Simulation summary

At the HSE level, Gd2AgZn (P4/mmm) (+2% biaxial strain in the (001) plane) shows a volume per atom of 24.8 A^3/atom.
According to TASK, Mg2CaAs2O8 (R-3) has a directional harmonic mean hole mass ⟨1/m_h*⟩⁻¹ of 3.404 m₀.
According to GW (G0W0@PBEsol), AgCuSb2O4 (P1) has a theoretical minimum vertical band gap of 2.180 eV.
According to r²SCAN, Cd2HgSSe2 (Cmc21) has an electron effective mass of 0.07 m₀.
At the SCAN level, CV2 (P-3m1) (biaxially strained by +2% in the (11-20) plane) (remark: doubtful: the average over energy may be far from the value at the Fermi level itself, and can even change the other way) shows an electronic DOS in a window of about ±0.2 eV centered on the Fermi energy of 0.403 states/eV per atom.
According to PET-OMat-S (machine-learned potential), Ni2Co2Ir (C2/m) has a bulk modulus of 184 GPa.
At the WC level, ordered TiCuGe0.5Si0.5Sb (P-4m2) shows an electronic DOS in a window of about ±0.2 eV centered on the Fermi energy of 0.342 states/eV per atom.
According to r²SCAN, InPd (Pm-3m) ((111) plane strained biaxially by +3%, remaining dimensions unchanged) has an electronic DOS in a window of about ±0.2 eV centered on the Fermi energy of 0.358 states/eV per atom, an avg. Fermi velocity v_F of 10.04 10⁵ m/s, an energy difference ΔE with respect to the unstrained lattice of 25.84 meV per atom and an average in-plane stress (tensile positive) of 7.402 GPa.
At the rSCAN level, 2H-NbS2 (P63/mmc) (+0.75% uniaxial strain along [1-100]) shows an electronic DOS in a window of about ±0.2 eV centered on the Fermi energy of 0.898 states/eV per atom.
According to r2SCAN+D3(BJ), GaSeS (P-1) has a Voigt–Reuss–Hill shear modulus of 14.18 GPa, a Hill-averaged Young's modulus of 37.22 GPa and a Voigt-Reuss-Hill Poisson ratio ν_VRH of 0.312.
At the HSE06+D3(BJ) level, SbAs5S3Se6 (Cm) shows a theoretical minimum vertical band gap of 1.047 eV.
At the r²SCAN level, Ga3Ca4Ge (Pmm2) shows a volume per atom of 26.0 A^3/atom.